DFT results

Compound; Case; Functional; Shortest O–Si bond length between adsorbate and surface [Å]
atomic O adsorbed on Ru/Si-terminated CsCl-type RuSi(110) precovered with 12.3 Si per nm²; 0.97 nm² cell; rev-vdW-DF2; 1.68